The Nb–vacancy complex ($\mathrm{Nb_{Hf}}$–$\mathrm{V_{O}}$) in monoclinic hafnia (P2$_1$/c) (q = +2, S = 1/2, 3-fold coordinated O site with a mean Hf–O distance of 2.08 Å, approximate C1 symmetry) was studied in r2SCAN on HSE06 geometries, where its combined contribution of all hafnium atoms to the net spin magnetisation equals 0.20 electrons, its combined contribution of all niobium atoms to the net spin magnetisation equals 0.50 electrons and its combined contribution of all oxygen atoms to the net spin magnetisation equals 0.30 electrons.